Formula & Space group & Case & Functional & EA [eV] & experiment \\
\hline
NaCl-type barium monotelluride (110) surface & - & 12.5 Å thick film & DFT (PBEsol) & 2.7 & BaTe (cubic, Fm-3m): electron affinity = 1.43 eV (298 K) \\
dilithium metasilicate (110) surface & Cmc2₁, No. 36 & 13.7 Å thick film & DFT-LDA & 2.6 & - \\
Ge1 O4 Sn1 (010) surface & Cmmm, No. 65 & 6.6 Å thick film & DFT (r2SCAN) & 6.3 & - \\
Cl1 I2 Na3 (112̄0) surface & P3̄m1, No. 164 & 4.4 Å thick film & hybrid DFT (HSE06) & 2.1 & - \\